Calculated properties

compound	space group	system	method	remark	result
CH3Cl	Cmc21	-	PBEsol+D3(BJ)	-	mean atomic volume 10 Å3/atom
intermetallic LaIrSn3	I4mm	-	DFT-PBEsol	-	average DOS within approximately ±0.2 eV of the Fermi level 0.349 states/eV per atom; G_H 26.02 GPa; Hill-averaged Young's modulus 71.15 GPa; elastic tensor component C11 146.8 GPa; elastic tensor component C12 50.78 GPa; elastic tensor component C13 67.66 GPa
PtTe (platinum telluride)	R3m	-	DFT-PBEsol	-	average DOS within approximately ±0.2 eV of the Fermi level 0.463 states/eV per atom
TiIr	P4/mmm	-	DFT-HSE06	-	formation enthalpy -1.0 eV/atom
Na2HgBr2Cl2	Cmmm	-	AM05	-	orientationally averaged electronic relative permittivity ε_r,∞ 3.427; long-wavelength index of refraction (isotropic average) 1.851
PbHg2ZnTe2S2	Pmm2	-	DFT-r2SCAN	doubtful: the gap is so narrow that the bands may be inverted	conduction-band effective mass 0.23 m_e
In3Al2P3As2	R3m	pressurized to 6 GPa	GFN1-xTB (tight binding)	-	mean atomic volume 23 Å3/atom
ScAl5N6 (scandium aluminum nitride)	P3m1	+3% (0001) biaxial strain, out-of-plane dimension fixed	DFT-HSE06	-	calculated E_gap 4.2 eV
Al8As7Sb	P-4m2	-	DFT (LDA)	-	mean atomic volume 23 Å3/atom
intermetallic YPt5Al2	I4/mmm	-	PET-OMat-S (machine-learned potential)	-	mean atomic volume 16 Å3/atom
Sr2FeO2F2	I4/mmm	uniaxial strain ε = -3.6% along [110]	optB88-vdW	-	magnetic moment 0.5 μB/atom
W4Se5Te3	P3m1	+1% uniaxial strain along [1-100]	r2SCAN+rVV10	-	energy relative to the unstrained structure 1.167 meV/atom; uniaxial normal stress (compression negative) 1.659 GPa
Cd3Zn2Te5 (cadmium zinc telluride)	I-4m2	-	PET-MAD-S 1.6 (machine-learned potential)	-	lowest zone-centre optic mode frequency (negative when imaginary) 30.91 cm^-1
half-Heusler TaFeSb	F-43m	biaxially strained by +2.4% in the (111) plane	DFT-PBEsol	without LO-TO splitting	maximum zone-center phonon frequency (no LO-TO splitting) 281 cm^-1
YCo2Ge2 (yttrium cobalt germanide)	I4/mmm	biaxially strained by -1.5% in the (001) plane	MACE-MPA-0 (machine-learned potential)	-	mean atomic volume 16 Å3/atom
LiTaOsSi (lithium tantalum osmium silicide)	F-43m	-	WC	-	direction-averaged hole mass m_h (harmonic mean) 0.500 m_e